Zn<sub>2</sub>SiO<sub>5</sub> [Imm2], element: O, hole: whole | r2SCAN, with a whole hole | first-inflection energy of the oxygen K absorption edge with a full 1s core hole: 532.1 eV | position of the first O K-edge XANES peak (full core hole): 532.5 eV | absorption cross-section at the first O K-edge peak with a full core hole: 0.684 Mb | O K-edge XANES main peak position with a full core hole: 534.6 eV
TaTe<sub>4</sub> (tantalum tetratelluride) [P4/ncc] | r²SCAN | net magnetization: 0.0 μB/atom